1. monoclinic Sn₃IrS₈ [C2/m, #12]: r2SCAN+rVV10 CIELAB lightness 62, a* (CIELAB colour) -4, b* coordinate in CIELAB colour space -8, chroma C* 8
2. tetragonal FeNi₂CuN [P4/mmm, #123]: DFT (r2SCAN) CIELAB lightness 73, a* (CIELAB colour) 4, b* coordinate in CIELAB colour space 3, chroma C* 5
3. monoclinic Mg₂Pd₂Zn₃ [C2/m, #12]: DFT (r2SCAN) CIELAB lightness 89, a* (CIELAB colour) 0.00, b* coordinate in CIELAB colour space 13, chroma C* 13
4. NbRh3Al2 [P4/mmm]: DFT (r2SCAN) CIELAB lightness 79, a* (CIELAB colour) -4, b* coordinate in CIELAB colour space 5, chroma C* 7
5. orthorhombic Zr₃Ag [Imm2, #44]: DFT (r2SCAN) CIELAB lightness 81, a* (CIELAB colour) 2, b* coordinate in CIELAB colour space 2, chroma C* 3
6. monoclinic La₄SiAsSe₂ [P2/m, #10]: r2SCAN+rVV10 CIELAB lightness 59, a* (CIELAB colour) 1, b* coordinate in CIELAB colour space -6, chroma C* 6
7. orthorhombic La₂Si₂I [Imma, #74]: r2SCAN+rVV10 CIELAB lightness 69, a* (CIELAB colour) 3, b* coordinate in CIELAB colour space 9, chroma C* 10
8. Sr4Pt2Au [R-3m]: DFT (r2SCAN) CIELAB lightness 65, a* (CIELAB colour) 2, b* coordinate in CIELAB colour space -12, chroma C* 12